Calculated properties

Within r2SCAN ΔSCF, a metal with a share of the trapped electrons at interstitial H (charge -1; with two electrons trapped on metals) in amorphous In2O3 (remark: not checked against measurements; a learned potential made the glass; most sites may ionize in a larger cell; some sites aren't minima in HSE06; most sites include a lasting rearrangement of the glass; most sites are probably less stable than at charge +1) is found to have a scatter (1σ) of the core-level In 3d binding-energy shift (over 63 sites where that is In) of 0.21 eV.